Within r2SCAN+U, NaUI4Cl2 (No. 5) is found to have a band center ε_3p − E_VBM of occupied Cl states of -2.71 eV.
Within r²SCAN, TlCu3S2 (No. 12) is found to have a band center ε_3p − E_VBM of occupied S states of -4.25 eV.
Within r2SCAN+rVV10, KEuBr3 (No. 63) is found to have a band center ε_4p − E_VBM of occupied Br states of -4.59 eV.
Within r2SCAN+rVV10, FrCeCuTe3 (No. 63) is found to have a band center ε_5s − E_VBM of occupied Te states of -10.40 eV, an occupation n_5p per Te atom of 4.6 and a band center ε_5p − E_VBM of occupied Te states of -1.88 eV.